- Cu1 F6 V1 (space group R-3, rhombohedral): PBEsol+U (remark: doubtful) me* 2.39 m0
- Cd1 Ge1 Rb2 Se4 (space group I-4, tetragonal): LDA me* 0.24 m0
- CuV3O8 (space group C2/m), +0.5% biaxial strain in the (010) plane: SevenNet-l3i5 (machine-learned potential) V/N 13 Å3/atom
- oxalonitrile (space group Pbca, orthorhombic), -1% biaxial strain parallel to (001): HSEsol calculated min. direct gap 6.237 eV